Calculations on a defect pair of Mo replacing In and Mg replacing In in cubic indium sesquioxide (charge +1, spin 1/2, on the In site with 6 O at a mean 2.18 Å and the In site with 6 O at a mean 2.19 Å, about C1 symmetry, nucleus: In with 6 O at 2.10 to 2.39 Å, 3.39 Å from the atom with the most spin) with HSE06 (remark: rough, as it's sensitive to the k-mesh; the isotropic part lacks core polarization) yield a Fermi contact hyperfine parameter a of ¹¹⁵In of 57.7 MHz and an axial hyperfine parameter b for indium-115 (with A∥ = a + 2b) of 0.89 MHz.